{"formula": "tetragonal AsNi5Ti", "sg": "P4/mmm, no. 123", "xc": "r2SCAN meta-GGA", "formation energy [eV/atom]": -0.35}
{"formula": "NbTe2", "sg": "P-6m2", "case": "-3% uniaxial strain along [1-100]", "xc": "rev-vdW-DF2", "density of states within about 0.4 eV of the Fermi level [states/eV per atom]": 0.778}
{"formula": "tetragonal ordered LuSe0.8S0.2", "sg": "I4/mmm, no. 139", "xc": "r2SCAN meta-GGA", "volume [Å³/atom]": 21.6}
{"formula": "monoclinic Ag3AlS4", "sg": "Pc, no. 7", "xc": "HSE12s", "remark": "doubtful: it includes the strain energy of another functional's geometry", "energy relative to the I-42m order [meV/atom]": 4.813}